Calculations on the (1 0 0) face of tetragonal Na3TaS4 (sodium tetrathiotantalate) in I-42m (15.4 Å film) with SevenNet-0 (machine-learned potential) yield a γ_surf of 0.34 J/m^2.

With HSE06, we obtain for hexagonal In2PdY6 in P-62m an electronic density of states near the Fermi level (within about 0.4 eV) of 1.021 states/eV per atom.

Calculations on a neutral vacant aluminum site (next to 6 Al, 4 Co and 4 Ru) in orthorhombic Al6NiCo3Ru2 in Pmmm (24-atom cell) with HISS yield an electronic density of states near the Fermi level (within about 0.4 eV) of 0.283 states/eV per atom.

With WC, we obtain for LaNiAgSi2 in P4/nmm an electronic density of states near the Fermi level (within about 0.2 eV) of 0.361 states/eV per atom.